crystal; space group; case; method; result
TaB; Fm-3m; lattice parameters set to TaC values; WC; "DOS within ~0.2 eV of EF 0.170 states/eV per atom; average vF 6.904 10⁵ m/s"
Mg2ZnO3; P-3m1; -1% biaxial strain in the (0001) plane; DFT-LDA; strain perpendicular to the (0001) plane 0.561 %
SbBN2; P-3m1; +3% uniaxial deformation along [0001]; rev-vdW-DF2; conduction-band effective mass 0.54 m_e
Cd2Hg2STe3; Pm; (100) biaxial strain, ε = +1.2%; PW91; atomic volume 34 Å³/atom